Computed values

α-cristobalite SiO2(101) with 4.9 single silanols per nm², band of the O-H stretch of hydrogen-bonded OH bonded to Al and Si (one mode per cell) at the reacting site after the step Al-O-H* + HfCl4 → Al-O-HfCl3* + HCl (earlier: AlMe3 monomer binds at O-H and loses Me as CH4, then H2O replaces the grafted group's Me with OH, releasing CH4 (twice)), 1.6 nm² cell by rev-vdW-DF2 (remark: the product may have lower forms) => average length of the bonds undergoing the stretching vibration 1.011 angstrom